First-principles data

formula	symmetry	functional	density of states within about 0.4 eV of the Fermi level [states/eV per atom]
intermetallic NbSn	Cmcm, no. 63	MS-PBEl	0.553